Simulation summary

## (100)-oriented In2Ga2S5Se surface (#5), 13.9-Å-thick slab
r2SCAN results
remark: doubtful: the cells may differ in a second way, such as a distortion that only some of them made, so their differences needn't come from the stated change
E_vac − E_CBM: 5.11 eV

## (110)-oriented Al2SiTe surface (#122), 14.7-Å-thick slab
HISS results
E_vac − E_CBM: 4.30 eV

## (11-20)-oriented CaHgBr2 surface (#166), 10.4-Å-thick slab
rev-vdW-DF2 results
remark: doubtful: the result may owe much to the strain of another method's geometry
E_vac − E_CBM: 2.69 eV

## Cs2PbSn2Te4 (C2/m), (010) surface, 4.4 Å film
HSE03 results
E_vac − E_CBM: 3.51 eV